Simulation summary

We ran r²SCAN on MgZrRh2 [Fm-3m] and found that its shear modulus is 71 GPa and its Young's modulus is 185 GPa. When cesium hexafluoroniobate (CsNbF₆) [R-3] is calculated with r²SCAN, the shear modulus is 7 GPa and the Young's modulus is 18 GPa. When CdZnS2 [I-42d] is calculated with r2SCAN+rVV10, the shear modulus is 24 GPa and the Young's modulus is 65 GPa. When lithium permanganate (LiMnO₄) [Cmcm] is calculated with r²SCAN, the shear modulus is 23 GPa and the Young's modulus is 56 GPa. When potassium hexafluorocuprate(III) (K₃CuF₆) [P2₁/c] is calculated with r²SCAN, the shear modulus is 15 GPa and the Young's modulus is 40 GPa. When C17 K1 Sc22 [P-1] is calculated with r²SCAN, the shear modulus is 59 GPa and the Young's modulus is 149 GPa. We ran r2SCAN+rVV10 on C2 In3 La9 [P-3m1] and found that its shear modulus is 32 GPa and its Young's modulus is 79 GPa. When cubic perovskite rubidium niobate is calculated with PBEsol, the shear modulus is 123 GPa and the Young's modulus is 303 GPa. When Gd3Bi5O12 [I-43m] is calculated with r²SCAN, the shear modulus is 40 GPa and the Young's modulus is 101 GPa. When Hf4NbC4N [Cm] is calculated with r²SCAN, the shear modulus is 205 GPa and the Young's modulus is 488 GPa. We ran r²SCAN on Rb2PtI6 [Fm-3m] and found that its shear modulus is 6 GPa and its Young's modulus is 15 GPa. We ran r2SCAN+rVV10 on AgAlS2 [Pna21] and found that its shear modulus is 20 GPa and its Young's modulus is 55 GPa. We ran r²SCAN on K1 Mo8 O32 Pb7 [P-4] and found that its shear modulus is 26 GPa and its Young's modulus is 68 GPa. When In8 S7 Se15 W7 [R3] is calculated with r²SCAN, the shear modulus is 14 GPa and the Young's modulus is 36 GPa. When TiAl3 (I4/mmm) is measured, the Young's modulus is 217 GPa. When TiAl3 (tI8, I4/mmm) is measured, the shear modulus is 93 GPa (polycrystal, average of single-crystal constants). We ran r²SCAN on L12 titanium trialuminide and found that its shear modulus is 79 GPa and its Young's modulus is 194 GPa. When Ir2 Ni37 O40 [P-1] is calculated with r2SCAN+U, the shear modulus is 99 GPa and the Young's modulus is 256 GPa. When Ag5 Cu1 Pt3 [Cmcm] is calculated with r2SCAN+rVV10, the shear modulus is 42 GPa and the Young's modulus is 116 GPa. When CaFe2WSb(PO4)6 [P1] is calculated with r2SCAN+U, the shear modulus is 50 GPa and the Young's modulus is 119 GPa. We ran r2SCAN+rVV10 on RbGaTe2 [I-42d] and found that its shear modulus is 10 GPa and its Young's modulus is 27 GPa. When B1 Cu1 S2 [P4₁2₁2] is calculated with r2SCAN+rVV10, the shear modulus is 41 GPa and the Young's modulus is 110 GPa. When Bi12 O20 Ta1 [I23] is calculated with r2SCAN+rVV10, the shear modulus is 33 GPa and the Young's modulus is 83 GPa. We ran r2SCAN+U+rVV10 on O12 P2 Si1 Ti1 W1 [P-1] and found that its shear modulus is 42 GPa and its Young's modulus is 101 GPa. When Ba1 La1 Pt50 [R-3] is calculated with r²SCAN, the shear modulus is 41 GPa and the Young's modulus is 115 GPa. We ran r²SCAN on Ni2 Pt7 [P-31m] and found that its shear modulus is 87 GPa and its Young's modulus is 234 GPa. We ran r²SCAN on Sr4CdSn11O16 [P1] and found that its shear modulus is 20 GPa and its Young's modulus is 51 GPa. When Cu3 Ge2 O12 Ta2 [Pn-3] is calculated with r2SCAN+U, the shear modulus is 130 GPa and the Young's modulus is 330 GPa. We ran r2SCAN+rVV10 on mercuric fluoride (HgF₂) [Fm-3m] and found that its shear modulus is 20 GPa and its Young's modulus is 57 GPa. We ran r2SCAN+U+rVV10 on Ca4Ni3O8(O2)2 [P-1] and found that its shear modulus is 46 GPa and its Young's modulus is 121 GPa. When Mg4 Se3 Te1 [R-3m] is calculated with r²SCAN, the shear modulus is 42 GPa and the Young's modulus is 103 GPa. We ran r2SCAN+rVV10 on gallium(III) telluride (Ga₂Te₃) [P6₁] and found that its shear modulus is 19 GPa and its Young's modulus is 48 GPa. We ran r2SCAN+rVV10 on CdP2 [P41212] and found that its shear modulus is 29 GPa and its Young's modulus is 77 GPa. We ran r²SCAN on Al2 Cu3 Sc1 [Cmmm] and found that its shear modulus is 75 GPa and its Young's modulus is 186 GPa.